Within HSE06 ΔSCF on r2SCAN geometries, an In atom (with a share of the trapped electrons; neighbours O at 2.14, 2.17, 2.24 and 2.24 Å; nearest metal In at 3.09 Å; 1.69 Å from the defect) at an O vacancy (charge 0; the missing O was bonded to 4 In; nearest metals In at 1.7 Å, In at 2.0 Å, In at 2.3 Å, In at 2.7 Å and In at 3.4 Å) in amorphous In₂O₃ (remark: not checked against measurements; a learned potential made the glass) is found to have a XPS chemical shift ΔEb of the In 3d level relative to its mean in the defect-free film of -0.21 eV.
An In atom (with a share of the trapped electrons; neighbours O at 2.06, 2.20, 2.27 and 2.40 Å; nearest metal Zn at 2.57 Å; 1.93 Å from the defect) at an O vacancy (charge 0; the missing O was bonded to 2 In and 2 Zn; nearest metals Zn at 1.5 Å, In at 1.9 Å, In at 2.3 Å, Zn at 2.3 Å and Zn at 3.5 Å) in In-Ga-Zn oxide (amorphous, 3:1:1 metal atomic ratio) was studied in r2SCAN ΔSCF (remark: not checked against measurements; a learned potential made the glass; it may ionize in a larger cell), where its XPS chemical shift ΔEb of the In 3d level relative to its mean in the defect-free film equals -0.44 eV.
Within HSE06 ΔSCF on r2SCAN geometries, an In atom (with a share of the trapped electrons; neighbours O at 2.19, 2.19, 2.32 and 2.42 Å; nearest metal Ga at 2.59 Å; 1.88 Å from the defect) at an O vacancy (charge 0; the missing O was bonded to 2 In, 1 Ga and 1 Zn; nearest metals In at 1.9 Å, Ga at 2.2 Å, Zn at 2.4 Å, In at 2.8 Å and Ga at 3.5 Å) in In-Ga-Zn oxide (amorphous, 2:3:1 metal atomic ratio) (remark: not checked against measurements; a learned potential made the glass) is found to have a XPS chemical shift ΔEb of the In 3d level relative to its mean in the defect-free film of -0.23 eV.
Within LAK ΔSCF on r2SCAN geometries, an In atom (neighbours O at 2.12, 2.12, 2.19, 2.22, 2.24 and 2.49 Å; nearest metal Ga at 3.13 Å) in amorphous In-Ga-Zn oxide (In:Ga:Zn = 3:2:1) (defect-free, quenched sample 3) (remark: not checked against measurements; a learned potential made the glass) is found to have a XPS chemical shift ΔEb of the In 3d level relative to its mean in the defect-free film of 0.27 eV.
Within r2SCAN ΔSCF, an In atom (neighbours O at 2.09, 2.12, 2.15, 2.21 and 2.28 Å; nearest metal Zn at 3.25 Å; 2.61 Å from the defect) at interstitial H (charge +1; as a hydroxyl; nearest metals In at 2.6 Å, In at 2.6 Å, In at 2.6 Å, In at 2.7 Å and Zn at 2.8 Å) in amorphous In-Zn mixed oxide with a molar In-to-Zn ratio of 2:1 (remark: not checked against measurements; a learned potential made the glass; includes a lasting rearrangement of the glass; without the cell's charged background, about 0.2 eV higher per unit of positive charge) is found to have a XPS chemical shift ΔEb of the In 3d level relative to its mean in the defect-free film of 0.61 eV.
Within LAK ΔSCF on r2SCAN geometries, an In atom (with a share of the trapped electrons; neighbours O at 2.11, 2.15, 2.15, 2.26 and 2.47 Å; nearest metal Ga at 3.06 Å; 2.13 Å from the defect) at an O vacancy (charge 0; the missing O was bonded to 3 In and 1 Ga; nearest metals Ga at 1.6 Å, In at 2.1 Å, In at 2.3 Å, In at 2.6 Å and In at 3.2 Å) in amorphous In-Ga oxide (In:Ga = 1:1) (remark: not checked against measurements; a learned potential made the glass) is found to have a XPS chemical shift ΔEb of the In 3d level relative to its mean in the defect-free film of -0.33 eV.
A metal with a share of the trapped electrons at interstitial H (charge -1; with two electrons trapped on metals) in amorphous In-Ga-Zn oxide (In:Ga:Zn = 2:1:3) was studied in HSE06 ΔSCF on r2SCAN geometries (remark: not checked against measurements; a learned potential made the glass; without the cell's charged background, about 0.2 eV higher per unit of positive charge; some sites may ionize in a larger cell; some sites aren't minima in HSE06; most sites include a lasting rearrangement of the glass; most sites are probably less stable than at charge +1), where its In 3d core-level shift (CLS) averaged over 29 In sites and referenced to the mean In binding energy in the defect-free film equals -0.50 eV, its In 3d binding energy minus its mean value in the defect-free film (minimum over 29 In sites) equals -1.22 eV, its In 3d core-level shift (CLS) from the mean In 3d BE of the defect-free film, maximum across the 29 sites that are In equals 0.18 eV, its In 3d core-level shift (CLS) averaged over the 6 sites with 3 O as bonded neighbours and referenced to the mean In binding energy in the defect-free film equals -0.40 eV, its In 3d core-level shift (CLS) averaged over the 15 sites with 4 O as bonded neighbours and referenced to the mean In binding energy in the defect-free film equals -0.37 eV and its In 3d core-level shift (CLS) averaged over the 7 sites with 5 O as bonded neighbours and referenced to the mean In binding energy in the defect-free film equals -0.84 eV.
Within LAK ΔSCF on r2SCAN geometries, an In atom (with a share of the trapped electrons; neighbours O at 2.19, 2.23, 2.27 and 2.29 Å; nearest metal In at 3.10 Å; 3.23 Å from the defect) at interstitial H (charge -1; as a hydroxyl; nearest metals In at 2.7 Å, In at 2.8 Å, Zn at 2.9 Å, In at 3.2 Å and In at 3.3 Å) in In-Ga-Zn oxide (amorphous, 10:1:1 metal atomic ratio) (remark: not checked against measurements; a learned potential made the glass; it may ionize in a larger cell; metals trap two of the electrons, and in HSE06 such forms are almost never as stable as charge +1; without the cell's charged background, about 0.2 eV higher per unit of positive charge) is found to have a XPS chemical shift ΔEb of the In 3d level relative to its mean in the defect-free film of -0.42 eV.